We ran B2GP-PLYP-D3(BJ)//ωB97X-D3(BJ) on gaseous FeO2 (name: iron dioxide) (remark: not checked against measurements; a ground state's spin is unsure) and found that its VEA is 2.43 eV, its AEA is 2.82 eV and its VDE of the anion is 3.37 eV. We ran r²SCAN-D4//ωB97X-D3(BJ) on gaseous MoCp2 (name: bis(cyclopentadienyl)molybdenum) (remark: not checked against measurements) and found that its VEA is 0.27 eV, its AEA is 0.50 eV and its VDE of the anion is 0.58 eV. We ran PBE0-D3(BJ)//ωB97X-D3(BJ) on gaseous SnI2 (name: tin diiodide) (remark: not checked against measurements; probably a little low, as the bonds to iodine come out too short) and found that its VEA is 1.63 eV and its VDE of the anion is 1.90 eV. We ran ωB97M-V//ωB97X-D3(BJ) on gaseous GaFI2 (name: fluorodiiodogallium) (remark: not checked against measurements; probably a little low, as the bonds to iodine come out too short) and found that its VEA is 0.76 eV and its VDE of the anion is 3.09 eV. When gaseous LuI (name: lutetium monoiodide) is calculated with CCSD(T)//ωB97X-D3(BJ) (remark: not checked against measurements; includes a large, rough spin-orbit shift; probably a little low, as the bonds to iodine come out too short), the VEA is 0.40 eV. When gaseous CClBr (name: bromochloromethylene) is calculated with r²SCAN-D4//ωB97X-D3(BJ) (remark: not checked against measurements), the VEA is 1.51 eV, the AEA is 1.94 eV and the VDE of the anion is 2.19 eV. We ran PBE0-D3(BJ)//ωB97X-D3(BJ) on gaseous TiI4 (name: titanium tetraiodide) (remark: not checked against measurements; probably a little low, as the bonds to iodine come out too short) and found that its VEA is 2.64 eV and its VDE of the anion is 3.22 eV. We ran ωB97M-V//ωB97X-D3(BJ) on gaseous Ru(allyl)I(CO)2 (name: (allyl)dicarbonyliodoruthenium) (remark: not checked against measurements; probably a little low, as the bonds to iodine come out too short) and found that its VEA is 1.50 eV and its VDE of the anion is 2.68 eV. We ran ωB97M-V//ωB97X-D3(BJ) on gaseous Rh(NH2) (name: amidorhodium) (remark: not checked against measurements; spin-contaminated) and found that its VEA is 0.54 eV and its AEA is 0.68 eV. When gaseous RuBr4 (name: ruthenium tetrabromide) is calculated with CCSD(T)//ωB97X-D3(BJ) (remark: not checked against measurements; spin-contaminated), the VEA is 2.96 eV. We ran ωB97M-V//ωB97X-D3(BJ) on gaseous PtMe (name: methylplatinum) (remark: not checked against measurements; unsure, as CCSD(T) disagrees; includes a large, rough spin-orbit shift) and found that its VEA is 1.17 eV, its AEA is 1.21 eV and its VDE of the anion is 1.20 eV. When gaseous Zr(NEt2)2 (name: bis(diethylamido)zirconium) is calculated with B2GP-PLYP-D3(BJ)//ωB97X-D3(BJ) (remark: not checked against measurements; a ground state's spin is unsure; spin-contaminated), the VEA is 0.11 eV and the AEA is 0.28 eV. When gaseous IrH (name: iridium monohydride) is calculated with r²SCAN-D4//ωB97X-D3(BJ) (remark: not checked against measurements; includes a large, rough spin-orbit shift), the VEA is 1.29 eV, the AEA is 1.30 eV and the VDE of the anion is 1.30 eV. When gaseous Ni(EtCp)2 (name: bis(ethylcyclopentadienyl)nickel) is calculated with r²SCAN-D4//ωB97X-D3(BJ) (remark: not checked against measurements), the VEA is 0.02 eV, the AEA (anion rearranges) is 0.45 eV and the VDE of the rearranged anion is 1.42 eV. When gaseous RuO3 (name: ruthenium trioxide) is calculated with CCSD(T)//ωB97X-D3(BJ) (remark: not checked against measurements), the VEA is 2.33 eV, the AEA is 2.80 eV and the VDE of the anion is 2.73 eV. We ran B2GP-PLYP-D3(BJ)//ωB97X-D3(BJ) on gaseous CCl2 (name: dichloromethylene) (remark: not checked against measurements) and found that its VEA is 1.23 eV and its VDE of the anion is 1.99 eV.